Q: What does r²SCAN give for Zr2Nb3In (P4/mmm)?
A: The shear modulus is 27 GPa and the Young's modulus is 74 GPa.

Q: What does HSE06 give for rhombohedral Ta2Al2La3Sr2LiO15 (R-3c, No. 167)?
A: The calculated least direct gap is 5.53 eV.

Q: What does r²SCAN give for cubic YB6 (110) (Pm-3m, No. 221)?
A: The surface energy is 1.6 J/m2.

Task: estimate the HSE06 result for HgZn3Sb8 (P21).
Answer: calculated least direct gap 1.02 eV

Task: estimate the r²SCAN result for tetragonal Ir2CaSi2 (I4/mmm, No. 139).
Answer: volume 17 Å³/atom

Q: What does r²SCAN give for Ta9Ir8AuGa2Ge7 (I-4m2) (temperature: 300)?
A: The mean lattice thermal conductivity with one isotope of each element at 300 K by the Boltzmann equation in r2SCAN is 23.56 W/(m K), the share of the heat-carrying phonons' scattering that is by four-phonon collisions at 300 K by the Boltzmann equation in r2SCAN is 3.7 % and the free path beyond which half of the heat is carried at 300 K by the Boltzmann equation in r2SCAN is 69.6 nm.

Task: estimate the rev-vdW-DF2 result for tetragonal Na2N (P4/nmm, No. 129).
Answer: net moment 0.0 μB/atom

Task: estimate the r²SCAN result for orthorhombic Tm3S4 (Cmmm, No. 65).
Answer: density 6.65 g/cm³, energy above competing phases 2 meV/atom and states at Fermi level 0.21 per eV per atom